## Mn$_5$B$_6$ (Cmmm)
r²SCAN results
real permittivity ε′ at 633 nm: 1.2
imaginary part of the dielectric function at 633 nm: 20

## Zn$_2$Ga$_4$Sn (C2/m)
r²SCAN results
real permittivity ε′ at 633 nm: -50
imaginary part of the dielectric function at 633 nm: 34

## C15 LaNi$_2$
r²SCAN results
real permittivity ε′ at 633 nm: 5.3
imaginary part of the dielectric function at 633 nm: 25

## Mg$_2$HfPd$_3$ (Cmmm)
r²SCAN results
real permittivity ε′ at 633 nm: -8.0
imaginary part of the dielectric function at 633 nm: 17

## Y$_2$PdTe (R3m)
r2SCAN+rVV10 results
real permittivity ε′ at 633 nm: -0.18
imaginary part of the dielectric function at 633 nm: 7.2

## Ca2Ag2Ge (C2/c)
r²SCAN results
real permittivity ε′ at 633 nm: -5.0
imaginary part of the dielectric function at 633 nm: 21

## SrCuZn$_2$ (R3m)
r²SCAN results
real permittivity ε′ at 633 nm: -8.5
imaginary part of the dielectric function at 633 nm: 8.7

## Ti$_2$WFe$_5$B$_2$ (P4/mbm)
r²SCAN results
real permittivity ε′ at 633 nm: 22
imaginary part of the dielectric function at 633 nm: 39

## Ba2Pd3AuGa4 (P-4m2)
r²SCAN results
real permittivity ε′ at 633 nm: -12
imaginary part of the dielectric function at 633 nm: 13

## SrRh$_6$GeAs$_3$ (P$\bar{6}$m2)
r²SCAN results
real permittivity ε′ at 633 nm: 3.8
imaginary part of the dielectric function at 633 nm: 22

## Ti$_2$Pt$_2$Zn (P4/mbm)
r²SCAN results
real permittivity ε′ at 633 nm: -3.7
imaginary part of the dielectric function at 633 nm: 25

## ScAgSn (P-62m)
r²SCAN results
real permittivity ε′ at 633 nm: 6.0
imaginary part of the dielectric function at 633 nm: 23

## MgAu$_3$ (I4/mmm)
r²SCAN results
real permittivity ε′ at 633 nm: -14
imaginary part of the dielectric function at 633 nm: 8.7

## Nb$_2$GaC (R3m)
r²SCAN results
real permittivity ε′ at 633 nm: 6.3
imaginary part of the dielectric function at 633 nm: 20

## Pt$_{12}$In$_3$Sn (P4/mmm)
r²SCAN results
real permittivity ε′ at 633 nm: 1.5
imaginary part of the dielectric function at 633 nm: 42

## NaAg$_5$Br$_8$ (I$\bar{4}$)
r2SCAN+rVV10 results
real permittivity ε′ at 633 nm: 1.9
imaginary part of the dielectric function at 633 nm: 0.69

## Ba3MgZn (Cmcm)
r²SCAN results
real permittivity ε′ at 633 nm: -3.5
imaginary part of the dielectric function at 633 nm: 9.2

## LaYNi$_2$Si$_2$ (P$\bar{3}$m1)
r²SCAN results
real permittivity ε′ at 633 nm: -5.4
imaginary part of the dielectric function at 633 nm: 11

## CaSc3Pt4 (P4/mmm)
r²SCAN results
real permittivity ε′ at 633 nm: -7.7
imaginary part of the dielectric function at 633 nm: 9.2

## RhPdGaAl (P4mm)
r²SCAN results
real permittivity ε′ at 633 nm: -2.9
imaginary part of the dielectric function at 633 nm: 8.9

## Co2Ni (I41/amd)
r²SCAN results
real permittivity ε′ at 633 nm: -9.3
imaginary part of the dielectric function at 633 nm: 19

## Co$_3$Ir (Pmmm)
r²SCAN results
real permittivity ε′ at 633 nm: -8.3
imaginary part of the dielectric function at 633 nm: 26

## BaSrRh2Ge2 (P4mm)
r2SCAN+rVV10 results
real permittivity ε′ at 633 nm: -1.3
imaginary part of the dielectric function at 633 nm: 13

## Sc$_6$As$_2$PTe$_3$ (C2/m)
r²SCAN results
real permittivity ε′ at 633 nm: 6.6
imaginary part of the dielectric function at 633 nm: 8.7

## Sc$_6$Ir$_5$Al (Immm)
r²SCAN results
real permittivity ε′ at 633 nm: -6.4
imaginary part of the dielectric function at 633 nm: 11

## HfNi6Ge4 (P-6m2)
r²SCAN results
real permittivity ε′ at 633 nm: 3.8
imaginary part of the dielectric function at 633 nm: 21

## ScCu$_5$Ga$_7$ (Imm2)
r²SCAN results
real permittivity ε′ at 633 nm: -5.5
imaginary part of the dielectric function at 633 nm: 37

## Ca$_2$Ru$_2$Rh$_3$B$_4$ (Fmmm)
r²SCAN results
real permittivity ε′ at 633 nm: -0.88
imaginary part of the dielectric function at 633 nm: 15

## Zr$_2$Ni$_4$GaSb (P$\bar{3}$m1)
r²SCAN results
real permittivity ε′ at 633 nm: 12
imaginary part of the dielectric function at 633 nm: 16

## La$_6$PtAg$_5$ (Cmmm)
r²SCAN results
real permittivity ε′ at 633 nm: -1.7
imaginary part of the dielectric function at 633 nm: 13

## AgAl$_2$ (P$\bar{3}$m1)
r²SCAN results
real permittivity ε′ at 633 nm: -27
imaginary part of the dielectric function at 633 nm: 26

## TiAuZn (P-62m)
r²SCAN results
real permittivity ε′ at 633 nm: -3.5
imaginary part of the dielectric function at 633 nm: 26